{"compound": "hydroxylated monoclinic ZrO2(-111), with 4.5 bridging OH per nm²", "system": "tetrakis(dimethylamido)hafnium adsorbed on a full inhibitor layer of aniline (bound by aniline + OH* → C6H6N* + H2O; 2.3 per nm²), less one molecule per cell,, 1.33 nm² cell, gas at 10 Pa", "method": "transition-state theory on optB88-vdW//r2SCAN+rVV10", "remark": "not checked against measurements; with estimated vibrations", "log10 of the equilibrium fractional coverage by the intact molecule at 250 °C, ignoring reactions": -3.2}
{"compound": "gas-phase reaction NbF4(SH) → NbF4 + SH", "method": "a collision-limit estimate on ωB97M(2)//PBE0-D3(BJ)", "remark": "not checked against measurements", "log10 of the upper limit to the high-pressure-limit rate constant (s⁻¹) at 200 °C": -12.2, "log10 of the upper limit to the high-pressure-limit rate constant (s⁻¹) at 300 °C": -7.0, "log10 of the upper limit to the high-pressure-limit rate constant (s⁻¹) at 400 °C": -3.3}
{"compound": "cubic TaC", "space_group": "Fm-3m", "system": "Ru hopping between interstitial positions", "method": "RPBE on r2SCAN geometries", "remark": "not checked against measurements", "migration energy for three-dimensional diffusion [eV]": 1.13, "dissolution energy of Ru at the rate-limiting saddle point (reference: bulk ruthenium) [eV]": 9.81}
{"compound": "gas-phase dissociative ionization e⁻ + InBr3(SMe2) → InBr2(SMe2) + Br⁺ + 2 e⁻", "method": "B2GP-PLYP-D3(BJ)//ωB97X-D3(BJ)", "remark": "not checked against measurements", "thermodynamic energy threshold E_thr at 0 K [eV]": 15.10}
{"compound": "the fourth transition state in the aqueous cleavage of the Si-O bond of SiF2-O in the ring SiF2O(SiH2O)3 (a cluster model of SiO2) by F⁻", "system": "3 further explicit waters, etchant at 1 mol/L, associative path; at this point: Si-O breaks", "method": "ωB97M-V/SMD//B3LYP-D4", "Si–O(leaving group) Wiberg bond index": 0.03, "IAO charge on the central Si atom [e]": 1.99, "IAO-derived partial atomic charge on the O being displaced [e]": -0.92}
{"compound": "amorphous In-Ga-Zn oxide (In:Ga:Zn = 3:1:1)", "system": "Zn atom (bonded to 4 O; 2.47 Å from the defect) at an O vacancy (charge 0; the missing O was bonded to 2 In, 1 Ga and 1 Zn; nearest metals In at 1.4 Å, Ga at 1.7 Å, Zn at 2.5 Å, In at 2.5 Å and In at 3.7 Å)", "method": "HSE06 on r2SCAN geometries", "remark": "such values missed their lab check; a learned potential made the glass", "electric quadrupole interaction constant C_Q(⁶⁷Zn) [MHz]": -30.7}
{"compound": "amorphous SiO2 with 4.1 OH per nm²", "system": "band of the antisymmetric Si-O stretch of O bonded to two Si (one mode per cell) at the reacting site after the step O-H* + SiCl4 → O-SiCl3* + HCl, 1.5 nm² cell", "method": "GGA-PBEsol", "remark": "one small patch, and a learned potential made the glass; the product may have lower forms", "mean length of the bonds involved in the stretch [Å]": 1.618}
{"compound": "bare (0001) face of ruthenium", "system": "reaction MoCl5 → MoCl4* + Cl* at a full inhibitor layer of 3-hexyne (bound by hexyne → C6H9* + ½ H2; 3.2 per nm²), cell footprint 1.57 nm²", "method": "rev-vdW-DF2//r2SCAN+rVV10", "remark": "not checked against measurements; an unconfirmed saddle; the adsorbed precursor is ionized, so this holds only at about one per cell", "reaction barrier from the adsorbed state [eV]": 0.74}
{"compound": "B/Al3Sc(111) (Al–Sc-terminated surface)", "system": "lowest-energy site at a coverage of 1.1 B/nm²", "method": "rev-vdW-DF2", "h_B above the clean-surface top atomic plane [Å]": 0.20, "B–Al nearest-neighbour distance [Å]": 2.08, "Bader effective charge of B [e]": -2.26}
{"compound": "bond scission of adsorbed SiH3Cl that gives SiH3* and Cl* on copper (111)", "method": "harmonic transition-state theory on r2SCAN+rVV10//rev-vdW-DF2", "remark": "the same calculation in rev-vdW-DF2 missed its lab check on barriers", "log10 of the forward rate coefficient in s⁻¹ at 200 °C": 9.2, "log10 of the forward rate coefficient in s⁻¹ at 300 °C": 9.8, "log10 of the forward rate coefficient in s⁻¹ at 400 °C": 10.2, "log10 of the site-normalized backward rate constant in s⁻¹ at unit coverages, 300 °C": 4.1, "log10 of the reactive sticking probability at 300 °C": -0.1}
{"compound": "NH2 on the mixed cobalt/silicon-terminated CoSi (100) surface", "method": "rev-vdW-DF2", "nearest-neighbour N_ads–Si_surf distance [Å]": 1.82, "nearest-neighbour N_ads–Co_surf distance [Å]": 2.06, "N–H bond length in the adsorbate [Å]": 1.02}
{"compound": "gaseous CHF2CF2⁻", "system": "singlet, anion of: 1,1,2,2-tetrafluoroethyl radical", "method": "ωB97X-D3(BJ)", "least positive fluorine partial atomic charge (Hirshfeld) [e]": -0.22, "most positive Hirshfeld charge on a single F atom [e]": -0.15, "Hirshfeld partial charge on the carbon bearing no hydrogen [e]": -0.29, "Hirshfeld fragment charge q(CH) [e]": 0.02}